compound, space group, system, method, remark, surface energy γ [J/m^2], measured
CuZn3 intermetallic, #194, "(0001)-oriented surface, 8.6 Å thick film", PBEsol, doubtful: it includes the strain energy of another functional's geometry, 1.22, -
NaO3Br (001) surface, #198, 13.3 Å thick film, LDA, doubtful: it includes the strain energy of another functional's geometry, 0.31, -
corundum-type In2O3 (0001) surface, #167, 4.9 Å thick film, CHGNet 0.3.0 (machine-learned potential), -, 0.76, -
HfSiTe, P4/nmm, "(100) surface, 3.7 Å film", PBE, -, 1.30, -
InBiAsSb (11-20) surface, #160, 4.1 Å thick film, PET-OMat-S (machine-learned potential), -, 0.16, -
SiO2, C2221, "(110) surface, 13.2 Å film", PET-OMat-S (machine-learned potential), -, 1.76, "SiO2 (amorphous): mean surface energy = 0.259 J/m² (296 K, surface enthalpy, dried precipitated silica gel, heat of solution calorimetry)"
NiIrSi2 (nickel iridium silicide), #31, "(100)-oriented surface, 3.4 Å thick film", PET-OMat-S (machine-learned potential), -, 1.69, -
LaSbO4 (010) surface, #60, 6.5 Å thick film, MACE-MPA-0+D3(BJ) (machine-learned potential), -, 1.28, -
chalcopyrite AgGaSe2, I-42d, "(110) surface, 4.3 Å film", PET-MAD-S 1.6+D3(BJ) (machine-learned potential), -, 0.44, -
NiSnAs2, R3m, "(11-20) surface, 8.0 Å film", PET-OMat-S (machine-learned potential), -, 0.24, -
perovskite TiYO3 (001) surface, #62, 5.2 Å thick film, LDA, -, 1.53, -
C54-TiSi2 (010) surface, -, 6.1 Å thick film, PET-OMAD-S (machine-learned potential), -, 2.15, -
Mo3TlSe3, P63/m, "(0001) surface, 4.5 Å film", WC, doubtful: it includes the strain energy of another functional's geometry, 1.09, -
Al2NP (100) surface, #115, 8.9 Å thick film, MACE-MPA-0 (machine-learned potential), -, 0.96, -
HfPdSi (hafnium palladium silicide), #62, "(010)-oriented surface, 3.9 Å thick film", PET-OMAD-S (machine-learned potential), -, 2.20, -
GaAl2Sb3 (gallium aluminum antimonide), #156, "(11-20)-oriented surface, 8.7 Å thick film", PBEsol, -, 0.59, -